According to rev-vdW-DF2, Bi on the Se site (site 6 of 7) in Pt5S3Se7 in P3m1 (1 in 21) has a substitution energy of 0.49 eV.
At the RPBE level, In substituting for Mg (next to 3 Ge and 9 Mg) in Mg5Ge in R32 (1 in 20) (remark: doubtful: it includes the strain energy of another functional's geometry) shows a substitution energy of -0.14 eV.
According to PBEsol, Ti on the Hf site (4-fold site) in Hf3Ge2 in P4/mbm (1 in 18) has a substitution energy of 0.17 eV.
According to PBE, Sn on the In site in AlInS3 in R32 (1 in 6) has a substitution energy of 0.90 eV.
At the LDA level, S on the C site in MoWC2 in P-3m1 (1 in 18) shows a substitution energy of -0.46 eV.
At the PBE+D3(BJ) level, Sn substituting for Ga in CuAu-ordered GaAlAs2 in P-4m2 (1 in 8) shows a substitution energy of 1.45 eV.
At the PBE level, Li on the Cd site in CdMgSSe in P3m1 (1 in 9) (remark: doubtful: it includes the strain energy of another functional's geometry) shows a substitution energy of 0.44 eV.
According to PBEsol, Ti on the Sc site (site 1 of 2) in Sc3Y2N5 in C2/m (1 in 9) (remark: doubtful) has a substitution energy of 0.19 eV.
According to PBEsol, Si on the Bi site in In3AlAs3Bi in Amm2 (1 in 4) has a substitution energy of 0.06 eV.
According to r2SCAN+rVV10, P substituting for C (next to 6 Ta) in HfTa4C5 in C2/m (1 in 15) (remark: doubtful: it includes the strain energy of another functional's geometry) has a substitution energy of 1.84 eV.
At the LDA level, Si substituting for P in wurtzite BP in P63mc (1 in 18) (remark: doubtful: it includes the strain energy of another functional's geometry) shows a substitution energy of 1.68 eV.
According to PBEsol+D3(BJ), Al on the Cd site in wurtzite CdS (1 in 18) (remark: doubtful: it includes the strain energy of another functional's geometry) has a substitution energy of -0.05 eV.
According to PBEsol, Zn on the Li site in Ta2PbLi2O7 in I4/mmm (1 in 4) has a substitution energy of 2.82 eV.
According to PBE, Pb on the Li site (site 2 of 2) in monoclinic ZrLi2O3 (1 in 12) has a substitution energy of 5.80 eV.
According to PBEsol, Mn on the Cd site in cubic CdSe in F-43m (1 in 16) has a substitution energy of 0.60 eV.
At the r2SCAN level, Co on the Fe site (13-fold site) in Fe3C in Pnma (1 in 24) (remark: doubtful: it includes the strain energy of another functional's geometry) shows a substitution energy of -0.20 eV.